DFT results

Calculations on the reaction N-H* + HfCp(NMe2)3 → N-Hf(C5H5)(NMe2)2* + HNMe2 (HfCp(NMe2)3 = (cyclopentadienyl)tris(dimethylamido)hafnium) on α-cristobalite SiO₂(101) slab terminated with NH₂ at 4.9 groups/nm² (lateral cell area 1.63 nm², under 10 Pa of gas) with transition-state theory on ωB97M-V//r2SCAN+rVV10 (remark: r2SCAN+rVV10 missed its lab check on sticking probabilities; the slab has a lower form; the surface is metastable, as it has a lower form) yield an Arrhenius activation energy of the surface reaction starting from the adsorbed state at 250 °C of 0.52 eV, a log10 of the rate constant from the adsorbed state in s⁻¹ at 250 °C of 5.8, a log10 of the backward rate constant (s⁻¹) at 250 °C of 7.9 and a log10 of the reaction probability per surface collision at 250 °C of -4.7.